{"compound": "PtCu3", "space_group": "P63/mmc", "system": "(0001) surface, 6.3 Å film", "method": "MACE-MPA-0 (machine-learned potential)", "surface energy [J/m²]": 1.3}
{"compound": "tetragonal Ga2 In1 Te4 (101)", "space_group": "I-42m", "system": "10.9 Å film", "method": "HSE06", "remark": "doubtful: it includes the strain energy of another functional's geometry", "surface energy [J/m²]": 0.2}
{"compound": "tetragonal Cu1 Ge1 P2 (110)", "space_group": "I-42d", "system": "7.5 Å film", "method": "r2SCAN", "surface energy [J/m²]": 0.9}
{"compound": "V4C2PS", "space_group": "P-6m2", "system": "(11-20) surface, 7.6 Å film", "method": "LDA", "remark": "doubtful: it includes the strain energy of another functional's geometry", "surface energy [J/m²]": 2.7}
{"compound": "CdHg4Se2Te3", "space_group": "R3m", "system": "(11-20) surface, 9.0 Å film", "method": "r2SCAN", "surface energy [J/m²]": 0.1}
{"compound": "rhombohedral Ge4 S3 Sn1 Te2 (11-20)", "space_group": "R3m", "system": "6.0 Å film", "method": "PET-OMAD-S (machine-learned potential)", "surface energy [J/m²]": 0.4}
{"compound": "monoclinic S1 Se1 Tl4 (010)", "space_group": "C2/m", "system": "8.7 Å film", "method": "r2SCAN", "surface energy [J/m²]": 0.3}
{"compound": "NaCl-type barium polonide (110)", "system": "12.5 Å film", "method": "PBEsol", "surface energy [J/m²]": 0.5}
{"compound": "In6Al7", "space_group": "R-3m", "system": "(10-11) surface, 14.3 Å film", "method": "PET-MAD-S 1.6 (machine-learned potential)", "surface energy [J/m²]": 0.6}
{"compound": "monoclinic Cs1 In1 P2 Zn1 (010)", "space_group": "C2/m", "system": "8.3 Å film", "method": "HISS", "remark": "doubtful: it includes the strain energy of another functional's geometry", "surface energy [J/m²]": 0.5}
{"compound": "tetragonal Cr1 Hf2 Rh1 (110)", "space_group": "P4/mmm", "system": "9.0 Å film", "method": "r2SCAN", "surface energy [J/m²]": 1.9}
{"compound": "orthorhombic Ag4 Cu1 (110)", "space_group": "Pmmm", "system": "4.5 Å film", "method": "HSE06", "remark": "doubtful: it includes the strain energy of another functional's geometry", "surface energy [J/m²]": 0.8}
{"compound": "orthorhombic uranium(VI) oxide (100)", "space_group": "P2_12_12_1", "system": "13.0 Å film", "method": "SevenNet-l3i5 (machine-learned potential)", "surface energy [J/m²]": 0.6}
{"compound": "Ni5Al3", "space_group": "Pbam", "system": "(100) surface, 4.9 Å film", "method": "r2SCAN+rVV10", "surface energy [J/m²]": 2.6}
{"compound": "hexagonal Co1 In1 (10-10)", "space_group": "P6/mmm", "system": "10.4 Å film", "method": "HISS", "remark": "doubtful: it includes the strain energy of another functional's geometry", "surface energy [J/m²]": 1.0}
{"compound": "tetragonal copper aluminium diselenide (101)", "space_group": "P4_2/m", "system": "8.3 Å film", "method": "PBEsol+D3(BJ)", "remark": "doubtful: it includes the strain energy of another functional's geometry", "surface energy [J/m²]": 0.6}
{"compound": "orthorhombic Rh5 Ti6 V1 (010)", "space_group": "Cmmm", "system": "6.4 Å film", "method": "PBEsol", "surface energy [J/m²]": 2.1}
{"compound": "PtNiZn3", "space_group": "C2/c", "system": "(001) surface, 4.3 Å film", "method": "r2SCAN+rVV10", "remark": "doubtful: it includes the strain energy of another functional's geometry", "surface energy [J/m²]": 1.6}
{"compound": "tetragonal Ge1 Ni1 Ru2 Si2 (110)", "space_group": "P4/mmm", "system": "8.4 Å film", "method": "vdW-DF2", "remark": "doubtful: it includes the strain energy of another functional's geometry", "surface energy [J/m²]": 0.3}
{"compound": "rhombohedral Ac1 Na1 Po2 (11-20)", "space_group": "R-3m", "system": "12.0 Å film", "method": "HSE06", "surface energy [J/m²]": 0.5}
{"compound": "rhombohedral Ba4 In1 Zn2 (10-11)", "space_group": "R-3m", "system": "9.8 Å film", "method": "BEEF-vdW", "remark": "doubtful: it includes the strain energy of another functional's geometry", "surface energy [J/m²]": 0.3}
{"compound": "La5FeAg2", "space_group": "Pbam", "system": "(010) surface, 12.2 Å film", "method": "AM05", "remark": "doubtful: it includes the strain energy of another functional's geometry", "surface energy [J/m²]": 0.9}
{"compound": "SrAgCu", "space_group": "P-6m2", "system": "(11-20) surface, 13.4 Å film", "method": "HSE06", "remark": "doubtful: it includes the strain energy of another functional's geometry", "surface energy [J/m²]": 0.7}
{"compound": "Be2SnSiP4", "space_group": "I-4", "system": "(100) surface, 10.5 Å film", "method": "r2SCAN+rVV10", "surface energy [J/m²]": 1.4}